Computed values

| Formula | Space group | System | Functional | Remark | Result | lab value |
|---|---|---|---|---|---|---|
| chalcopyrite magnesium silicon arsenide | - | (110)-oriented surface, thickness t = 10.5 Å | DFT (PBE) | - | ionization potential 5.17 eV | - |
| ilmenite-type lithium metaarsenate | R3̄ | (112̄0)-oriented surface, thickness t = 9.6 Å | revPBE+D3(BJ) | doubtful: it includes the strain energy of another functional's geometry | surface formation energy 1.45 J m-2 | - |
| GaAlAs2 | Cm | (010) surface, 4.0 Å film | PET-MAD-S 1.6 (machine-learned potential) | - | surface formation energy 0.62 J m-2 | - |
| beta-Sn | I41/amd | (110) surface, 4.1 Å film | DFT (PBEsol) | - | surface formation energy 0.56 J m-2 | Sn (I41/amd): mean surface energy = 0.69 J/m² |
| IrPd₃ | P2₁/m | (010)-oriented surface, thickness t = 3.9 Å | PW91 | - | density of states within about 0.2 eV of the Fermi energy 1.560 states/eV per atom | - |
| MoGeSi | I4mm | - | DFT (PBEsol) | - | density of states within about 0.4 eV of the Fermi energy 0.195 states/eV per atom | - |
| WSSe | R3m | - | DFT (PBEsol) | - | harmonic mean of the directional hole effective masses 0.683 m₀ | - |
| VSeTe | P3̄m1 | 2D slab, layer number N = 1 | PBE+D3(BJ) | - | net magnetization 0.33 μB/atom | - |
| CoNiSi4 | R-3m | - | DFT (PBEsol) | doubtful | density of states within about 0.2 eV of the Fermi energy 0.190 states/eV per atom | - |
| wurtzite cadmium sulfide | P6₃mc | Sb_{S} center, 1 in every 18 substituted | PBE+D3(BJ) | - | largest on-site spin moment 0.196 μB | - |
| TaSi₂C₃ | P3m1 | neutral Ta_{Si} center (site 4 of 4), 48-atom simulation cell | r2SCAN meta-GGA | - | density of states within about 0.4 eV of the Fermi energy 0.172 states/eV per atom | - |
| Ti₆NbMoCo₁₆ | I4̄2m | - | DFT (PBEsol) | - | average volume per atom 11.8 Å3/atom | - |